Calculated properties

According to r²SCAN for the defects, against the other code's G0W0 band edges, titanium dioxide(B) has a p-type Fermi-level pinning energy relative to the G₀W₀ valence band maximum of 1.90 eV and an E_CBM(G0W0) − EF at the n-type doping limit of -0.54 eV.